First-principles data

Task: estimate the HSE06 on r2SCAN geometries result for an O atom (bonded to 2 In, 1 Ga and 1 Zn at 1.88 to 2.32 Å) in amorphous In-Ga-Zn-O (In:Ga:Zn = 2:1:2) (defect-free, melt-quenched sample 3) (remark: such values missed their lab check; a learned potential made the glass).
Answer: ¹⁷O quadrupolar coupling constant C_Q 3.21 MHz

Q: What does r2SCAN with semicore states give for an O atom (bonded to 2 In and 2 Ga at 1.90 to 2.21 Å) in amorphous InGaZnO4 of low density (5.24 g/cm³) (defect-free, quenched sample 1) (remark: such values missed their lab check; a learned potential made the glass)?
A: The ¹⁷O quadrupolar coupling constant C_Q is -2.19 MHz.

Task: estimate the r2SCAN result for an O atom (of a hydroxyl; neighbours Ga at 1.95 Å (which has 3 O), In at 2.15 Å (6 O); H at 0.988 Å; 0.99 Å from the defect) at interstitial H (charge -1; as a hydroxyl; nearest metals Ga at 2.4 Å, In at 2.7 Å, In at 2.8 Å, Ga at 3.1 Å and Zn at 3.4 Å) in amorphous In-Ga-Zn-O (In:Ga:Zn = 1:3:2) (remark: such values missed their lab check; a learned potential made the glass; metals trap two of the electrons, and in HSE06 such forms are almost never as stable as charge +1).
Answer: ¹⁷O quadrupolar coupling constant C_Q 5.79 MHz and quadrupolar asymmetry parameter ηQ 0.75

Q: What does LAK on r2SCAN geometries give for an O atom (bonded to 2 Ga and 2 Zn; 2.58 Å from the defect) at an O vacancy holding one H (charge -1; as H on metal; the missing O was bonded to 3 Ga; nearest metals Ga at 1.8 Å, Ga at 2.4 Å, Ga at 2.5 Å, Ga at 2.6 Å and Zn at 3.0 Å) in amorphous Ga-Zn oxide (Ga:Zn = 2:1) (remark: such values missed their lab check; a learned potential made the glass; metals trap two of the electrons, and in HSE06 such forms are almost never as stable as charge +1)?
A: The ¹⁷O quadrupolar coupling constant C_Q is 2.42 MHz.

Task: estimate the HSE06 on r2SCAN geometries result for an O atom (bonded to 1 In and 2 Zn; 2.93 Å from the defect) at an O vacancy holding one H (charge -1; as H on metal; the missing O was bonded to 2 In and 1 Zn; nearest metals In at 1.9 Å, Zn at 2.1 Å, In at 2.2 Å, In at 3.2 Å and Zn at 3.6 Å) in a-InZnO (In:Zn = 1:1) (remark: such values missed their lab check; a learned potential made the glass; the structure isn't a minimum in HSE06; it may ionize in a larger cell; metals trap two of the electrons, and in HSE06 such forms are almost never as stable as charge +1).
Answer: ¹⁷O quadrupolar coupling constant C_Q 4.52 MHz